First-principles data

Compound & Symmetry & Case & Functional & Theoretical energy gap [eV] \\
\hline
CdHgS2 & Pmc21 & 1 + 1 superlattice & rSCAN & 0.50 \\
In2AlGaN4 & Pm & 1 + 1 superlattice & HSE06@PBE & 2.01 \\